## BaLaCuTeS2 (Cmcm)
r2SCAN+rVV10 results
mean electron mass: 0.73 electron masses